formula, case, functional, remark, result
clean Ru(0001), "reaction Hf(NMe2)4 → C8H23HfN4* + H* (by C-H scission; Hf(NMe2)4 = tetrakis(dimethylamido)hafnium) at a full inhibitor layer of 1,3-diisopropylimidazol-2-ylidene (bound by IiPr → C9H15N2* + ½ H2; 1.9 per nm²), supercell area of 1.57 nm²", rev-vdW-DF2//r2SCAN+rVV10, not checked against measurements, "saddle-point energy relative to the isolated reactants 0.80 eV; ΔE‡ (from the adsorbed state) 1.43 eV; change in transition-state energy due to the inhibitor (inhibited − uninhibited, most favorable site on each) 3.63 eV"
amorphous SiO2 with 4.1 OH per nm², "reaction [C8H18O3P]* + Mo(CO)6 → [C8H18O3P]Mo(CO)5* + CO at a full inhibitor layer of octylphosphonic acid (bound by OctPO3H2 + OH* → PC8H18O3* + H2O; 4.1 per nm²), less one molecule per cell,, 1.45 nm² cell", r2SCAN+rVV10, an unconfirmed saddle; one patch of a glass that a learned potential made; the reference layer relaxed to a lower form; the slab has a lower form, reacting Mo-O distance at the transition state 2.78 angstrom; reacting Mo-C distance at the transition state 2.81 angstrom
amorphous HfO2 with 6.7 OH/nm², "reaction [C3H3N2]H* + Hf(NMe2)4 → [C3H3N2]Hf(NMe2)3* + HNMe2 (Hf(NMe2)4 = tetrakis(dimethylamido)hafnium) at a full inhibitor layer of imidazole (bound by imidazole + OH* → C3H3N2* + H2O; 3.3 per nm²), less one molecule per cell,, 1.19 nm² surface unit cell, gas-phase pressure of 10 Pa", transition-state theory on ωB97M-V//r2SCAN+rVV10, not checked against measurements; an unconfirmed saddle; one patch of a glass that a learned potential made; other bonds change too; with estimated vibrations, "log10(r_net / s⁻¹) per site at 150 °C, competing reactions neglected 4.1; log10(r_net / s⁻¹) per site at 250 °C, competing reactions neglected 4.1; log10(r_net / s⁻¹) per site at 350 °C, competing reactions neglected 4.0"
"O-precovered Mo(110) (θ = 0.5 ML, threefold hollows, 2×1 structure)", "reaction Ru(tmm)(CO)3 → RuC6H6O2* + CO* (Ru(tmm)(CO)3 = tricarbonyl(trimethylenemethane)ruthenium), 1.12 nm² surface unit cell, gas-phase pressure of 10 Pa", transition-state theory on rev-vdW-DF2//r2SCAN+rVV10, "this method missed its lab check on sticking probabilities; a lower, reacted state exists; the product can fall back, so it assumes a further step that takes 1 s; with estimated vibrations", "log10(r_net / s⁻¹) per site at 150 °C, competing reactions neglected -4.9; log10(r_net / s⁻¹) per site at 250 °C, competing reactions neglected -6.9; log10(r_net / s⁻¹) per site at 350 °C, competing reactions neglected -8.3; log10(r_net / s⁻¹) per site at 450 °C, competing reactions neglected -9.2"
amorphous MoO3 with 4.1 OH per nm² (a model of molybdenum's native oxide), "reaction Ru(EtCp)2 → C14H17Ru* + H* (by C-H scission; Ru(EtCp)2 = bis(ethylcyclopentadienyl)ruthenium) at a full inhibitor layer of ethanol (bound by EtOH + OH* → C2H5O* + H2O; 3.4 per nm²), less one molecule per cell,, 1.46 nm² cell", HSE06-D3(BJ)//r2SCAN+rVV10, "not checked against measurements; from a constrained structure, not a true saddle; its electronic state is in doubt; one patch of a glass that a learned potential made", "saddle-point energy relative to the isolated reactants 0.13 eV; change in transition-state energy due to the inhibitor (inhibited − uninhibited, most favorable site on each) 0.14 eV"
bare TiN(100), "reaction Mo(PhEt)2 → Mo(PhEt)* + PhEt* (Mo(PhEt)2 = bis(ethylbenzene)molybdenum) at a full inhibitor layer of butanal (bound by butanal → C4H7O* + ½ H2; 5.6 per nm²), less one molecule per cell,, 1.78 nm² cell", rev-vdW-DF2//r2SCAN+rVV10, "not checked against measurements; from a constrained structure, not a true saddle", "saddle-point energy relative to the isolated reactants 7.77 eV; change in transition-state energy due to the inhibitor (inhibited − uninhibited, most favorable site on each) 7.56 eV"
"clean NiSi(010) (Pnma setting, b the shortest axis)", "reaction Ru(EtCp)2 → Ru(EtCp)* + EtCp* (Ru(EtCp)2 = bis(ethylcyclopentadienyl)ruthenium) at a full inhibitor layer of butanethiol (bound by BuSH → C4H9S* + H*; 4.4 per nm²), 1.13 nm² surface unit cell, gas-phase pressure of 10 Pa", transition-state theory on rev-vdW-DF2//r2SCAN+rVV10, "not checked against measurements; a structure isn't fully relaxed; a surface atom is drawn up, over an unknown barrier; from a constrained structure, not a true saddle; other bonds change too; the inhibitors move aside, over an unknown barrier; the slab has a lower form; with estimated vibrations", log10(k/s⁻¹) from the adsorbed state at 250 °C -48.2
a-Al2O3 with 7.2 F/nm², "HfCl4 adsorbed on a full inhibitor layer of (dimethylamino)trimethylsilane (bound by SiMe3(NMe2) → SiMe3(NMe2)*; 0.9 per nm²), 1.11 nm² surface unit cell, gas-phase pressure of 10 Pa", transition-state theory on ωB97M-V//r2SCAN+rVV10, not checked against measurements; one patch of a glass that a learned potential made; the slab has a lower form; with estimated vibrations, "common logarithm of the fraction of sites occupied by the intact molecule at equilibrium at 250 °C, disregarding reactions -0.1"
bare Rh(111), "inhibitor layer of butanethiol (bound by BuSH → C4H9S* + ½ H2), 0.99 nm² cell", RPBE//r2SCAN+rVV10, r2SCAN+rVV10 missed its lab check on layers' densities and losses; its electronic state is in doubt, "saturation coverage, until sites run out or further molecules gain over 2.0 eV less than the first 6.0 molecules per nm²"
"Si(110) fully terminated by H, one per topmost Si atom, versus a-SiO2 bearing 4.1 OH nm⁻²", "initial uptake of HfCl4 with no inhibitor, precursor partial pressure 10 Pa", transition-state theory on rev-vdW-DF2//r2SCAN+rVV10 (no better than guessing on published processes), "this method missed its lab check on sticking probabilities; first steps on ideal surfaces, not a film's selectivity; one patch of a glass that a learned potential made; the limits are for a further step that takes 1 s or no time; the slab has a lower form; this approach missed its lab check on selectivity", lower limit of log10 of the uptake rate on H-terminated Si(110) over that on SiO2 at 150 °C -25.7; lower limit of log10 of the uptake rate on H-terminated Si(110) over that on SiO2 at 250 °C -21.2; lower limit of log10 of the uptake rate on H-terminated Si(110) over that on SiO2 at 350 °C -17.8; upper limit of log10[r(Si(110)-H)/r(SiO2)] at 150 °C -16.9; upper limit of log10[r(Si(110)-H)/r(SiO2)] at 250 °C -14.1; upper limit of log10[r(Si(110)-H)/r(SiO2)] at 350 °C -11.8
silicon (100)-(2×1) surface in which every dimer carries one NH2 group and one hydrogen atom (NH2 always on the same side of the row), "reaction Si-H* + MoCl5 → Si-Cl* + MoHCl4, 1.18 nm² surface unit cell, gas-phase pressure of 10 Pa", transition-state theory on r2SCAN+rVV10, this method missed its lab check on sticking probabilities; includes a rearrangement of the surface; the adsorbed molecule has a nearly broken bond; with estimated vibrations, "log10(r_net / s⁻¹) per site at 150 °C, competing reactions neglected -6.5; log10(r_net / s⁻¹) per site at 250 °C, competing reactions neglected -3.0; log10(r_net / s⁻¹) per site at 350 °C, competing reactions neglected -0.7; log10(r_net / s⁻¹) per site at 450 °C, competing reactions neglected 1.0"
clean W(110), "reaction Mo(PhEt)2 → C16H19Mo* + H* (by C-H scission; Mo(PhEt)2 = bis(ethylbenzene)molybdenum) at a full inhibitor layer of aniline (bound by aniline → C6H6N* + ½ H2; 2.7 per nm²), supercell area of 1.48 nm²", r2SCAN+rVV10, not checked against measurements, ΔE‡ (from the adsorbed state) 1.19 eV